Computed values

Calculations on the band of the Si-H stretch of SiH bonded to three Si (2 modes per cell) at the reacting site after the step Si2H6(g) → SiH3* + SiH3* (at two bonded surface atoms (bare Ge and bare Ge)) on otherwise hydrogen-covered silicon (110) face (slab model with a cell area of 1.3 nm²) with r2SCAN+rVV10 (remark: not checked against measurements; this method's intensities are noisy on Si and Ge, and weak ones by twofold or more; the product may have lower forms) yield an IR intensity per cell with the field normal to the surface of 14 km/mol.
With DFT-PBEsol, we obtain for the band of the O-H stretch of weakly hydrogen-bonded OH bonded to Si (the lower in wavenumber of 2 such; one mode per cell) at the reacting site before the step O-HfCl3* + N2H4 → O-HfCl2(NHNH2)* + HCl (earlier: HfCl4 binds at O-H and loses Cl as HCl) on α-cristobalite SiO2(101) with a single-silanol density of 4.9 nm⁻² (slab model with a cell area of 1.6 nm²) (remark: not checked against measurements) an IR intensity per cell with the field normal to the surface of 130 km/mol.
With r2SCAN+rVV10, we obtain for the band of the bend of CH bonded to two C and Hf (the 5th highest in wavenumber of 5 such; 5 modes per cell) at the reacting site after the step N-H* + Hf(MeCp)2Me(OMe) → N-Hf(MeCp)2(OMe)* + CH4 on β-Si3N4(0001) with 6.0 NH2 and 6.0 NH per nm² (1.5 nm² cell) (remark: not checked against measurements; the product may have lower forms) an IR intensity per cell with the field normal to the surface of 31 km/mol.